C6H2Al2Cl2O4 (space group P-1)
functional: r2SCAN+D3(BJ)
calculated lowest direct bandgap: 2.820 eV

pyrite-type ZnO2, uniaxial strain ∥ [110]: +3%
functional: HSE06 hybrid DFT
calculated lowest direct bandgap: 4.458 eV
median energy of optical excitations: 11.83 eV

Cs2PdHgBr6 (space group I4/mmm), uniaxial strain ∥ [100]: -2%
functional: evGW0@PBEsol
calculated lowest direct bandgap: 2.555 eV

InGa2TeSe2 (space group P3m1), -1% biaxial strain in the (0001) plane
functional: HSE06+D3
calculated lowest direct bandgap: 1.189 eV
E_strain: 1.872 meV atom⁻¹
mean in-plane stress σ∥ (positive = tensile): -1.000 GPa